First-principles data

bilayer GaS (parallel, AbbA BccB stacking) (out-of-plane pressure of 4 GPa, stacking labeled bottom to top, anions in uppercase) was studied in HSE06 on r2SCAN+rVV10 geometries (remark: not checked against measurements), where its average electrostatic potential at the top-layer atoms relative to the bottom-layer atoms equals -20.8 mV.